formula	space group	system	functional	remark	result
HgScAu2Si2	P-6m2	+1.5% biaxial strain in the (0001) plane	HSE06	-	theoretical E_gap 0.00 eV
intermetallic Al2WMo	#225	-	r²SCAN	without LO-TO splitting	highest-frequency Γ mode without LO–TO splitting 328 cm⁻¹
KRhSe2 (potassium rhodium selenide)	#160	-	GGA-PBEsol	-	m_e* 0.31 mₑ
Cd3Mg2STe4	#160	-	GGA-PBEsol	-	m_e* 0.10 mₑ